Simulation summary

Within RPBE ΔSCF on r²SCAN+rVV10 geometries, a surface Ru atom (bonded to 9 Ru, and to Al of the adsorbate; level with the adsorbate-free surface's top heavy atom) beside intact adsorbed AlEt3 on clean Ru(0001) surface (coverage 0.99 per nm²) (remark: its lab check passed, but had no case like this; partly dissociated, with a bond stretched by over 18%) is found to have a core-level Ru 3d5/2 binding energy (from the Fermi level, calibrated to one measured line) of 279.54 eV and a core-level Ru 3d5/2 binding-energy shift (relative to the substrate's own line) of -0.45 eV.